Simulation summary

zinc-blende AlN co-doped with 2.08% Ti on the cation sublattice and 2.08% C on the anion sublattice, fully relaxed Al47TiCN47 supercell, one special quasi-random structure | LDA (remark: not checked against measurements) | unit-cell edge length a 4.350 Å
a (101) superlattice of rutile TiO2 and GeO2, 2 and 2 cation planes in turn, stress-free, space group P21/c, the ideal rutile cell's axes | r2SCAN+rVV10 (remark: not checked against measurements) | unit-cell edge length a 4.491 Å | b-axis length 4.487 Å | unit-cell dimension c 2.927 Å | volume per f.u. 29.49 Å³ | maximum deviation from 90° of the angles between lattice vectors 0.2 deg
layered hexagonal (held flat) AlN with C on 2.08% of the anion sites and O on 2.08% of the anion sites, Al48CN46O supercell, zero stress | r2SCAN+rVV10 (remark: not checked against measurements) | unit-cell edge length a 3.288 Å | cell length c 4.155 Å
(Ca, Ti) co-doped layered hexagonal GaN with 16.7% Ca and 16.7% Ti on the cation sites, layers held flat, on a wurtzite-phase (0001) template at +2% epitaxial strain, single quasirandom Ga32Ca8Ti8N48 supercell | r²SCAN (remark: not checked against measurements) | unit-cell edge length a 3.373 Å | cell length c 4.786 Å
(Mg, Si) co-doped layered hexagonal GaN with 16.7% Mg and 16.7% Si on the cation sites, layers held flat, on a wurtzite-phase (0001) template at -2% epitaxial strain, single quasirandom Ga32Mg8Si8N48 supercell | LDA (remark: not checked against measurements) | unit-cell edge length a 3.080 Å | cell length c 5.227 Å
rocksalt-structured AlN with 4.17% of its cation sites taken by Zn and 4.17% by Ge, fully relaxed Al44Zn2Ge2N48 supercell, one special quasi-random structure | r2SCAN+rVV10 (remark: not checked against measurements) | unit-cell edge length a 4.053 Å
beryllium and titanium co-doped zinc blende AlN, 16.7 at.% Be and 16.7 at.% Ti on the cation sublattice, fully relaxed Al32Be8Ti8N48 supercell, one special quasi-random structure | LDA (remark: not checked against measurements) | unit-cell edge length a 4.316 Å
CoYGe2 (Cmcm) | r²SCAN | lattice parameter along the a axis 4.1337 Å | cell length b 16.4335 Å | cell length c 4.1242 Å